Computed values

Compound & Space group & System & Functional & Remark & Result \\
\hline
wurtzite GaN & P63mc & Al on Ga's site next to Zn on Ga's site, charge 0, spin 1/2, about C1 symmetry, nucleus: N with 3 Ga at 1.91 to 1.95 Å and 1 Zn at 1.98 Å, 3.34 Å from the atom with the most spin & DD-PBE0 on HSE06 geometries & the sign means little, as η is near 1 & ¹⁴N nuclear quadrupole coupling constant -0.66 MHz \\
ZrHfO$_{4}$ & Pc & N on the O site adjacent to Sr on the Hf site, polar orthorhombic phase, Hf and Zr in alternate (001) planes, charge -1, at a 4-fold site of O, C1 symmetry, atom: the defect's N, with 1 O, 2 Zr, 1 Hf and 1 Sr as neighbours & r²SCAN & - & on-site force constant along the stiffest axis (all other atoms fixed) 25.7 eV/Å²; self-force constant along the middle principal axis with the rest of the lattice frozen 19.6 eV/Å²; smallest eigenvalue of the on-site force-constant matrix with all other atoms held fixed 9.88 eV/Å² \\
Al$_{3}$Pt$_{2}$ & P$\bar{3}$m1 & substrate-free layer, 0.63 nm thick, parallel to the (01$\bar{1}$2) plane, 9-atomic-layer-thick film & RPBE on rescaled r2SCAN geometries & - & density of states at the Fermi level 0.369 states/(eV atom) \\
hydroxylated ($\bar{1}$11) surface of monoclinic HfO$_{2}$ with 2.3 terminal and 2.3 bridging OH groups per nm² & - & C atom (bonded to 3 H and Zn) of intact adsorbed ZnMe2, areal coverage of 0.76 per square nanometer & HSE06 ΔSCF on r2SCAN+rVV10 geometries & its lab check passed, but had no case like this & E$_{B}$(C 1s) (adsorbate-free surface E$_{vac}$ = 0, calibrated to one experimental line) 288.43 eV \\